Formula	Symmetry	Case	Theory	Remark	Result
slab of Pca2_1 Hf₀.₅Zr₀.₅O₂(111) in contact on both sides with the (111) surface of short-circuited aluminum electrodes	-	6 cation planes thick, ordered alloy, fcc Al strained to fit the film, abrupt single-domain model, polarization counted from cubic fluorite, at the interface that the polarization points toward	r2SCAN+rVV10	not checked against measurements	N_contacts/A for Zr(film)–Al(electrode) 13.3 per nm²; length of the shortest contact between zirconium in the film and aluminum in the electrode 3.10 Å; average Zr(film)–Al(electrode) contact distance 3.33 Å
HMe-amd adsorbed on Ru/Si-terminated CsCl-type RuSi(110)	-	HMe-amd: N,N'-dimethylacetamidine	r2SCAN+rVV10//rev-vdW-DF2	the same calculation in rev-vdW-DF2 missed its lab check	chemisorption or physisorption energy (negative if bound) -1.47 eV; E_f [CH₄(g)/NH₃(g)/H₂(g) reference] 3.68 eV
bare (111)-oriented rhodium surface	-	Cl atom (bonded to 3 Rh of the surface) of the adsorbed product of the step MoO2Cl2 → MoO2Cl* + Cl*, adsorption density 1.01 nm⁻²	PBEsol ΔSCF on r2SCAN+rVV10 geometries	its lab check passed, but had no case like this; the product may have lower forms	chlorine 2p3/2 electron binding energy below the Fermi level after calibration against a single experimental peak 198.65 eV
NiAl	Pm-3m	free-standing 3.04 nm thick (110) film, 15 atomic layers, with 8.6 O atoms/nm² adsorbed in an ordered layer on the top face, 300 K, current along [1-10]	PBEsol on rescaled r2SCAN geometries	not checked against measurements	ballistic conductance divided by width (Gb/W) 24.5 G₀/nm; conductance per unit cross-section in the ballistic limit 0.626 ×10¹⁵ S/m²; ballistic conductance per unit area relative to bulk 0.607; conductivity normalised by its bulk value at the same constant τ 0.457; ballistic conductance normalised by that of the bare film for the same transport direction 0.690
reaction 1/2 [CoCl2]2(g) + 6 SiHCl3(g) → CoSi(s) + 5 SiCl4(g) + 3 H2(g)	-	-	optB88-vdW//rev-vdW-DF2	this method missed its lab check, putting depositions too far uphill	reaction energy without zero-point or thermal corrections -3.00 eV; reaction free energy at 200 °C with each gas at 1 bar -3.19 eV; reaction free energy at 300 °C with each gas at 1 bar -3.20 eV; reaction free energy at 400 °C with each gas at 1 bar -3.22 eV
gas-phase ligand-exchange reaction WCl₅ + Zn(C₂H₅)₂ → W(C₂H₅)Cl₄ + Zn(C₂H₅)Cl	-	-	PBE0-D3(BJ)//ωB97X-D3(BJ)	not checked against measurements; strong spin-orbit coupling is left out	enthalpy of reaction at 298 K -84.2 kJ mol⁻¹
HI* + O* → OH* + I* on the Si-terminated IrSi(011) surface (b < a < c)	-	-	rev-vdW-DF2	this method missed its lab check	activation barrier with respect to the separately adsorbed reactants 0.09 eV
[ZnBr(H₂O)₅]⁺ cation in water	-	S = 0 state in an octahedral environment	ωB97M-V/SMD//B3LYP-D4 with no outer waters	-	zinc–bromine Wiberg bond order (WBO) 0.25; minimum Zn–water Wiberg bond order 0.09; max. WBI(Zn–OH2) 0.10
Mo(110) surface with a 1/2 ML (2×1) oxygen overlayer in threefold sites	-	C atom (in C2H5Zn; bonded to 3 H and C) of reacted ZnEt2 (split into C2H5Zn (on Mo) and C2H5 (on Mo)), adsorption density 0.89 nm⁻²	PBEsol ΔSCF on r2SCAN+rVV10 geometries	its lab check passed, but had no case like this; other products may be lower	carbon 1s electron binding energy below the Fermi level after calibration against a single experimental peak 284.25 eV
amorphous In-Ga oxide (In:Ga = 3:1)	-	O atom (bonded to 2 In and 1 Ga at 1.83 to 2.18 Å), defect-free, quenched sample 4	LAK on r2SCAN geometries	such values missed their lab check; a learned potential made the glass	¹⁷O quadrupolar coupling constant C_Q 3.23 MHz
bare (100)-oriented germanium surface with asymmetric dimers in a primitive (2×2) pattern	-	C atom (in C9H24HfN3; bonded to 3 H and N; one of 3 alike) of the adsorbed product of the step Hf(NEtMe)4 → Hf(NEtMe)3* + NEtMe*, adsorption density 0.78 nm⁻²	r2SCAN ΔSCF on r2SCAN+rVV10 geometries	not checked against measurements; the product may have lower forms	C 1s binding energy shift vs. C bound to 3 H and N in gaseous TEMAH -0.18 eV; carbon 1s chemical shift (initial-state part only) vs. C bonded to 3 H and N in gas-phase tetrakis(ethylmethylamino)hafnium 1.50 eV; ΔBE_final-state(C 1s) relative to C bonded to 3 H and N in TEMAHf(g) -1.68 eV
non-crystalline Si₃N₄ with 4.3 surface NH₂ and 4.3 surface NH per square nanometer	-	reaction [C2H3O2]* + HfCp2Cl2 → Cl* + [C2H3O2]Hf(C5H5)2Cl (HfCp2Cl2 = dichlorobis(cyclopentadienyl)hafnium) at a full inhibitor layer of acetic acid (bound by AcOH + NH2* → C2H3O2* + NH3; 4.3 per nm²), lateral cell area: 1.16 nm²	optB88-vdW//r2SCAN+rVV10	not checked against measurements; from a constrained structure, not a true saddle; its edge-sharing tetrahedra may be unusually reactive; one patch of a glass that a learned potential made; the slab has a lower form	ETS relative to the separated reactants 1.35 eV; ΔE‡ (from the adsorbed state) 2.47 eV
amorphous In-Ga-Zn oxide (In:Ga:Zn = 3:1:1)	-	Ga atom (bonded to 4 O; 3.41 Å from the defect) at an O vacancy holding two H (charge +2; as one H on metal and a hydroxyl; the missing O was bonded to 1 In and 3 Zn; nearest metals In at 2.0 Å, Zn at 2.1 Å, Zn at 2.3 Å, Zn at 2.8 Å and Zn at 3.1 Å)	HSE06 on r2SCAN geometries	such values missed their lab check; a learned potential made the glass	C_Q (e²qQ/h) of ⁷¹Ga -22.2 MHz
thorium at the coincidence-lattice interface of iridium (111) with the titanium-terminated (111) face of TiN	-	Γ = 1/1.02 atoms/nm², 16:13 interface supercell, twisted by 13.9°, TiN lattice strained 0.8% and 0.8%	PBEsol	the same calculation in r2SCAN missed its lab check; an idealized interface, with no sites tried inside the TiN; the conductor would break within itself first	Rice-Wang embrittlement energy per solute atom, signed negative for embrittlers and positive for cohesion enhancers, solute ending up on the Ir fracture surface -3.59 eV
Si in place of one Ta atom 0.6 Å below the N-terminated ε-TaN(10-11) surface	-	-	BEEF-vdW on rescaled rev-vdW-DF2 geometries	the same calculation in rev-vdW-DF2 missed its lab check on pure metals; reference state: metastable, as a structure with a displaced host atom lies lower	E_segr from a like site at 3.7 Å depth to this site (negative if exothermic) -3.24 eV
the gas-phase silylation MoCl5 + SiH4 → Mo(SiH3)Cl4 + HCl	-	-	transition-state theory with Eckart tunneling on PW6B95-D3(BJ)//ωB97X-D3(BJ) (ωB97X-V for some structures)	not checked against measurements	log₁₀ of the second-order rate constant (cm³ molecule⁻¹ s⁻¹) in the infinite-pressure limit at 100 °C -24.5; log₁₀ of the second-order rate constant (cm³ molecule⁻¹ s⁻¹) in the infinite-pressure limit at 200 °C -22.1; log₁₀ of the second-order rate constant (cm³ molecule⁻¹ s⁻¹) in the infinite-pressure limit at 300 °C -20.5; log₁₀ of the second-order rate constant (cm³ molecule⁻¹ s⁻¹) in the infinite-pressure limit at 400 °C -19.3
Al8Mo3	C2/m	0.2 at.% excess Al, cell with β = 101°	RPBE + transition-state theory with r2SCAN vibrations	the same calculation in r2SCAN missed its lab check on diffusion in compounds; a lower path may exist	Arrhenius activation energy of the a-axis mass-transport diffusion coefficient of complete formula units (not a tracer coefficient) at 300 °C 4.29 eV; log10[Df.u. (cm² s⁻¹)] for net mass transport, not tracer diffusion, at 100 °C, ∥ a -59.5; log10[Df.u. (cm² s⁻¹)] for net mass transport, not tracer diffusion, at 300 °C, ∥ a -39.2; log10[Df.u. (cm² s⁻¹)] for net mass transport, not tracer diffusion, at 400 °C, ∥ a -33.7
MgO	-	complex formed by N incorporated on the O sublattice and a vacant Mg site (NO–VMg), minimum-energy configuration at every charge state	HSE06	the supercell may bias an open shell's anisotropy; not checked against measurements	Fermi level above EV at which the stable charge state changes between +1 and -1, for a hydrostatic volume change of -1.5% 1.987 eV; Fermi level above EV at which the stable charge state changes between +1 and -1, for a hydrostatic volume change of +1.5% 2.029 eV; (+1/-1) transition level above the valence band maximum under -2% biaxial (001) in-plane strain, for the lowest-energy orientation 1.957 eV; (+1/-1) transition level above the valence band maximum under +2% biaxial (001) in-plane strain, for the lowest-energy orientation 2.021 eV; CTL (+1/-1) from the valence band edge at -1% strain, [110] uniaxial loading, most favourable orientation 1.987 eV; CTL (+1/-1) from the valence band edge at +1% strain, [110] uniaxial loading, most favourable orientation 1.953 eV
amorphous InGaZnO4 of low density (4.75 g/cm³)	-	In atom (with a share of the trapped electrons; neighbours O at 2.12, 2.18 and 2.30 Å; nearest metal Ga at 3.04 Å; 1.62 Å from the defect) at an O vacancy (charge 0; the missing O was bonded to 3 In and 1 Ga; nearest metals In at 1.6 Å, In at 2.2 Å, In at 2.5 Å, Ga at 2.6 Å and Zn at 3.4 Å)	LAK ΔSCF on r2SCAN geometries	not checked against measurements; a learned potential made the glass	indium 3d core-level binding energy minus its mean value in the film without defects -0.54 eV
Si(100)-(2×1), with one H on each dimer atom	-	etch step (*Si)2(*SiH)SiBr + HF(g) → (*Si)2SiBrF + *SiH2 (HF breaking the Si-Si dimer bond), 1.18 nm² cell	r2SCAN+rVV10	-	zero-point energy term ΔZPE in the reaction barrier from the adsorbed state -0.13 eV; zero-point energy correction to the TS energy with respect to the isolated reactants -0.08 eV; zero-point energy correction to the adsorption energy prior to reaction 0.05 eV; vibrational zero-point correction to the product energy with respect to the infinitely separated reactants 0.04 eV
the gas-phase dissociation Al(O2CH)2⁺ → Al(O2CH) + O2CH⁺ (rearranged)	-	-	ωB97M-V//ωB97X-D3(BJ)	not checked against measurements	0 K dissociation energy 5.22 eV
adsorbed rhodium cluster of 6 atoms on single-layer MoTe₂	-	lowest-energy structure found, unreacted with the surface	r2SCAN+rVV10	this method missed its lab check; rests on an intact structure that is metastable against reacting with the surface	binding energy per atom relative to isolated adatoms (positive = bound) 0.78 eV; E_detach (one atom to an isolated adatom) 1.22 eV; excess energy per atom relative to the bulk metal 1.95 eV; mean adsorption energy per atom relative to free atoms (positive = exothermic) 3.84 eV; fragmentation energy into adsorbed clusters of 4 and 2 atoms 0.65 eV; fragmentation energy into adsorbed clusters of 3 and 3 atoms 2.37 eV
t-Hf₀.₅Zr₀.₅O₂ (space group P42/nmc) co-doped with 3.12% La and 3.12% Y on cation sites plus 1.56% compensating V_O per O site	-	fully relaxed Hf₁₅Zr₁₅LaYO₆₃ supercell, one special quasi-random structure	r2SCAN+rVV10	the tetragonal cell is distorted, and is tetragonal only on average	crystal density 8.108 g/cc
TiO₂ in the amorphous state	-	reaction Ti-O + HF → Ti-F + H-O of one molecule with one Ti-O bond, at a typical 1.92 Å bond making Ti–O–Ti angles of 97° and 155°, target Ti bonded to 6 O, leaving O to 3 Ti	r2SCAN on r2SCAN+rVV10 geometries	the same calculation in r2SCAN+rVV10 missed its lab check on reaction energies; a learned potential made the glass; the search is unsure in glasses with a metal; the molecule splits at another bond first; the attacked bond doesn't fully break	ΔEr with respect to the isolated gas molecule and the empty glass host (exothermic if < 0) -0.03 eV
perovskite phase of SrZrO₃	-	(111) film, biaxial ε∥ = 0%, SG Pnma	DD-PBE0 on r2SCAN+rVV10 geometries	not checked against measurements	computed electronic band gap 5.77 eV
pair of neutral Ni atoms in vacuum	-	best candidate found for the electronic ground state	scalar-relativistic r2SCAN	-	HOMO level at 0.25 Å separation -3.55 eV; HOMO level at 0.3 Å separation -4.47 eV; HOMO level at 0.35 Å separation -5.80 eV; HOMO level at 0.4 Å separation -6.09 eV; HOMO level at 0.45 Å separation -5.52 eV; HOMO level at 0.5 Å separation -5.41 eV
Zn-Zr co-doped wurtzite AlN with 8.33% Zn and 8.33% Zr on the cation sites	-	(0001) film, εxx = εyy = +3%, single SQS cell (Al₄₀Zn₄Zr₄N₄₈)	r2SCAN	the same calculation in r2SCAN+rVV10 missed its lab check	thickness-mode electromechanical coupling coefficient kt² 17.9 %
gaseous FeCp(SiH3)(CO)2⁻	-	doublet, anion of: dicarbonyl(cyclopentadienyl)(silyl)iron	ωB97X-D3(BJ)	-	smallest carbon–iron–silicon angle 84 °; ∠(C–Fe–Si)_max 88 °; Cp(centroid)–Fe–Si angle 120 °
the second transition state in the aqueous cleavage of the Si-N bond of Si(NHSiH3)2(NH2)-NHSiH3 (a cluster model of silicon nitride) by OH⁻	-	3 further explicit waters, etchant at 1 mol/L, associative path; at this point: H transfer	ωB97M-V/SMD//B3LYP-D4	-	Si-N WBO (bond to leaving group) 0.46; intrinsic atomic orbital (IAO) charge on the Si center 1.69 e; leaving N atom charge (IAO) -1.05 e
interstitial H2O (molecular or as 2 OH) in a-In-Ga-Zn-O with In:Ga:Zn = 1:2:1	-	at a site beside a void where it rests at charge 0 as two hydroxyls, with O bonded to Ga at 1.83 Å, In at 2.09 Å, and O bonded to In at 2.13 Å, In at 2.28 Å, Fermi level at the conduction band minimum, against water vapour	HSE06 (relaxed in HSE06)	a learned potential made the glass; not checked against measurements, and a related check on crystals missed; without dispersion; one site in one model	formation energy in charge state 0 -0.97 eV
(110) superlattice composed of the perovskites SrTiO₃ and SrHfO₃	-	1 and 1 cation planes in turn, stress-free, space group P21, pseudocubic axes a ≤ b, single domain at 0 K and fixed strain	r2SCAN+rVV10 with PBEsol's Born charges and ε∞	this method missed its lab check; the cell is polar, so this may be a frozen ferroelectric's response; omits the quantum motion that keeps real SrTiO3 non-polar	smallest principal component of the static permittivity tensor 25.4; second-largest principal static dielectric constant 38.9; maximum principal static relative permittivity 50.8
diamond (C)	-	substitutional Pb (PbC), at the chemical-potential limit giving the lowest formation energy, Δμ(Pb) = 0 eV, Δμ(C) = 0.12 eV (elemental references)	r2SCAN with HSE06 band edges	not converged with the cell's size; not checked against measurements	E_f(q = +1, EF = E_VBM) 17.00 eV; E_f(q = 0, EF = E_VBM) 17.56 eV; formation energy for EF in the middle of the band gap 17.56 eV